Calculated properties

HSE06 ΔSCF on r2SCAN+rVV10 geometries predicts that a surface O atom (bonded to Si, and to Hf of the adsorbate; 0.7 Å below the adsorbate-free surface's top heavy atom; one of 2 alike) beside the adsorbed product of the step O-H* + O-Hf(MeCp)2(OMe)* → (O)2Hf(MeCp)2* + MeOH (earlier: Hf(MeCp)2Me(OMe) binds at O-H and loses Me as CH4) on amorphous SiO2 with 4.1 OH per nm² (coverage 0.69 per nm²) (remark: its lab check passed, but had no case like this; one small patch, and a learned potential made the glass; the surface is metastable, as it has a lower form; the product may have lower forms) has a BE(O 1s) relative to E_vac of the surface prior to adsorption (single-line experimental calibration) of 536.42 eV and an O 1s CLS relative to the substrate component of -1.75 eV.

ωB97M-V//ωB97X-D3(BJ) gives anion dissociation (AlFBr⁻ → AlF + Br⁻, gas phase) (remark: not checked against measurements) a dissociation energy at 0 K of 1.13 eV.